| compound | case | functional | remark | transition level above valence band of InP (0/-1) [eV] |
|---|---|---|---|---|
| interstitial H near the Al2O3–InP(001) interface (In-terminated InP) | 9.1 Å into the InP from interface 1, the upper cation-terminated (001) face of InP against Al2O3, bonded to 1 P at charge +1, bonded to 1 In at charge -1 | TASK | one site in one model; a metastable level in HSE06; its depth differs with its charge; the same calculation in HSE06 missed its lab check | 0.76 |